DFT results

Calculations on a Zn atom (bonded to 4 O; 2.48 Å from the defect) at an O vacancy holding one H (charge +1; as H on metal; the missing O was bonded to 1 Ga and 2 Zn; nearest metals Zn at 2.1 Å, Ga at 2.2 Å, Zn at 2.5 Å, Zn at 3.3 Å and Ga at 3.8 Å) in InGaZnO$_4$ (amorphous, low density, 5.53 g/cm³) with HSE06 on r2SCAN geometries (remark: such values missed their lab check; a learned potential made the glass; includes a lasting rearrangement of the glass) yield a ⁶⁷Zn quadrupolar coupling constant C_Q of -27.5 MHz.